r2SCAN with a full core hole predicts that an O atom (neighbours Ga at 1.91 Å (which has 5 O), Zn at 2.12 Å (4 O), In at 2.12 Å (5 O), In at 2.37 Å (6 O); 2.41 Å from the defect) at an O vacancy (charge +2; the missing O was bonded to 2 Ga and 1 Zn; nearest metals Ga at 1.9 Å, Zn at 2.1 Å, Ga at 2.6 Å, Ga at 3.4 Å and Ga at 3.4 Å) in In-Ga-Zn oxide (amorphous, 1:4:1 metal atomic ratio) (convolved with a 1 eV broadening function, energies calibrated on the observed peak of ZnO) (remark: not checked against measurements; a learned potential made the glass; includes a lasting rearrangement of the glass) has a peak cross-section of the O K-edge absorption (1st of 3 peaks) of 1.03 Mb, a peak cross-section of the O K-edge absorption (2nd of 3 peaks) of 0.78 Mb and a peak cross-section of the O K-edge absorption (3rd of 3 peaks) of 0.36 Mb.